Calculated properties

* Ag2S3Si (#14): G₀W₀@r2SCAN, with spin-orbit coupling where it matters, averaged at 300 K, over all directions mean electron mass by G0W0 0.256 mₑ
* InSbSe3 (#62): G₀W₀@r2SCAN, with spin-orbit coupling where it matters, averaged at 300 K, over all directions mean electron mass by G0W0 0.384 mₑ